DFT results

KH₂PO₃Se [Cm] | SevenNet-l3i5+D3(BJ) (machine-learned potential) | formation enthalpy: -1.50 eV atom⁻¹
TlV₂CrF₁₁ [C2/m] | PBE+U | formation enthalpy: -2.85 eV atom⁻¹
MgZn₂O₃ [Imm2] | PBE (remark: doubtful: it includes the strain energy of another functional's geometry) | formation enthalpy: -1.81 eV atom⁻¹
Pb₂ZrTiO₆ [P4/mmm] | PBE | formation enthalpy: -2.33 eV atom⁻¹
Nb₂TaCo₃ [Cm] | r2SCAN (remark: doubtful: it includes the strain energy of another functional's geometry) | formation enthalpy: 0.11 eV atom⁻¹
MnFeCoNi [Amm2] | PBE | formation enthalpy: 0.00 eV atom⁻¹
LiZn [Pm3̄m] | PBE | formation enthalpy: -0.15 eV atom⁻¹
TiTaVSi₆ [P2] | r2SCAN | formation enthalpy: -0.47 eV atom⁻¹
NaBaNbBiO₆ [F4̄3m] | r2SCAN | formation enthalpy: -2.33 eV atom⁻¹
BaNi₄PbSi₂ [P6̄m2] | PBEsol | formation enthalpy: -0.30 eV atom⁻¹
Ga2AlAs3 [P-4m2], P-4m2 order with 22% unlike pairs | PBE (remark: doubtful: it includes the strain energy of another functional's geometry) | formation enthalpy: -0.39 eV atom⁻¹
KScHf₂O₆ [P4/mmm] | PBE (remark: doubtful) | formation enthalpy: -2.89 eV atom⁻¹
Ag₂P [P6/mmm] | PBE+D3(BJ) | formation enthalpy: 0.41 eV atom⁻¹
HfZr₂TiO₈ [R3m] | LDA (remark: doubtful: it includes the strain energy of another functional's geometry) | formation enthalpy: -3.78 eV atom⁻¹
LuCr₂Co₂B [Cmm2] | PBE | formation enthalpy: -0.17 eV atom⁻¹
Cu₂Nb₄O₁₁ [C2/m] | r2SCAN+rVV10 | formation enthalpy: -2.41 eV atom⁻¹
MoRu2Al [Fm-3m] | SevenNet-l3i5 (machine-learned potential) | formation enthalpy: -0.51 eV atom⁻¹
TaCrN₂ [Imm2] | PBEsol | formation enthalpy: -1.00 eV atom⁻¹
LiICl₂ [R3̄m] | PBE | formation enthalpy: -0.89 eV atom⁻¹
VBN₂ [P6̄m2] | PBE (remark: not the ground state; doubtful: it includes the strain energy of another functional's geometry) | formation enthalpy: 0.08 eV atom⁻¹
Au₂AgSn [P6̄m2] | PBEsol | formation enthalpy: 0.00 eV atom⁻¹
Ag6CTe [P-6m2] | PBE | formation enthalpy: 0.67 eV atom⁻¹
NbMoN₂ [R3̄m] | WC (remark: doubtful: it includes the strain energy of another functional's geometry) | formation enthalpy: -0.69 eV atom⁻¹
ScZnGe [P6̄2m] | rSCAN | formation enthalpy: -0.57 eV atom⁻¹
Pb2CuO2Br [R-3m] | MACE-MPA-0 (machine-learned potential) | formation enthalpy: -1.00 eV atom⁻¹
Hf2ZrTiO8 [P-42m] | PBEsol | formation enthalpy: -3.50 eV atom⁻¹
ZnCuTe₂ [P4/mmm] | TPSS (remark: doubtful: it includes the strain energy of another functional's geometry) | formation enthalpy: -0.02 eV atom⁻¹
Sr₂ZrSnO₆ [I4/m] | PBEsol | formation enthalpy: -2.89 eV atom⁻¹
InGaAlSb₃ [P3m1] | PET-MAD-S 1.6 (machine-learned potential) | formation enthalpy: -0.22 eV atom⁻¹
TiNiSi₄ [F222] | PET-OMat-S (machine-learned potential) | formation enthalpy: -0.21 eV atom⁻¹
Sn₂PbSi [Pmm2] | PBEsol | formation enthalpy: 0.22 eV atom⁻¹
NaAlGe [P4/nmm] | LAK (remark: doubtful: it includes the strain energy of another functional's geometry) | formation enthalpy: -0.19 eV atom⁻¹